ZnAuSr2 [Amm2, orthorhombic] by r2SCAN => C11 56.6 GPa, C12 26.6 GPa, C13 25.5 GPa, C22 45.2 GPa, C23 25.9 GPa, C33 42.9 GPa
Zn5Ir2Ni [I4/mmm, tetragonal] by r2SCAN => C11 194 GPa, C12 186 GPa, C13 167 GPa, C33 232 GPa, C44 120 GPa, C66 117 GPa
Sr3Ag4Al2 [C2/m] by r2SCAN => C44 11.9 GPa, C55 16.1 GPa, C66 16.8 GPa, C15 2.3 GPa, C25 -4.4 GPa, C35 -4.1 GPa
Ca4Ag3Ga [P4/mmm] by r2SCAN => C11 60.8 GPa, C12 31.0 GPa, C13 31.4 GPa, C33 59.4 GPa, C44 24.3 GPa, C66 26.8 GPa